Calculated properties

| Formula | Space group | Case | Theory | Volume [Å³ per atom] |
|---|---|---|---|---|
| Br4LiNaSr | Cm, #8 | - | r2SCAN+D3(BJ)-ATM | 30.6 |
| ZrTaZn | Imma | - | PET-OMAD-S (machine-learned potential) | 18.0 |
| CuIr2Ta | I4/mmm, #139 | biaxially strained by +0.8% in the (001) plane | DFT-HSE06 | 14.5 |
| SmNi2P2 | Fmmm | +3% biaxial strain in the (001) plane | SevenNet-l3i5 (machine-learned potential) | 15.0 |